Simulation summary

| formula | space group | system | method | result |
|---|---|---|---|---|
| TiMo2 | Fmmm | - | DFT-PBE | longest distance from Ti to its first shell of neighbours 2.775 Å |
| CaSrTi2O6 | Amm2 | (001) in-plane biaxial strain of -2% | DFT (r2SCAN) | longest distance from Ti to its first shell of neighbours 2.050 Å; strain normal to the (001) plane 1.538 % |
| TiO2(B) | C2/m | +1.5% uniaxial strain along [010] | DFT-PBEsol | longest distance from Ti to its first shell of neighbours 2.112 Å; mean transverse strain -0.439 % |
| Pb2SnTiO6 | Pmm2 | (001) in-plane biaxial strain of -1.6% | DFT-PBE | longest distance from Ti to its first shell of neighbours 1.742 Å; strain normal to the (001) plane 2.874 % |
| Sr2HfTiO6 | Amm2 | -2% biaxial strain in the (001) plane | DFT-PBEsol | longest distance from Ti to its first shell of neighbours 1.885 Å; strain normal to the (001) plane 1.635 % |
| Sr3ZrHfTiO9 | Amm2 | (100) in-plane biaxial strain of -1.5% | DFT (r2SCAN) | longest distance from Ti to its first shell of neighbours 2.050 Å; strain normal to the (100) plane 0.860 % |
| Zr2TiPtSi4 | Pm | (001) in-plane biaxial strain of -2% | DFT (r2SCAN) | longest distance from Ti to its first shell of neighbours 3.229 Å; strain normal to the (001) plane 2.555 % |
| Ti2TaVSi4 | Pmm2 | (001) in-plane biaxial strain of +1.5% | DFT-PBE | longest distance from Ti to its first shell of neighbours 2.970 Å |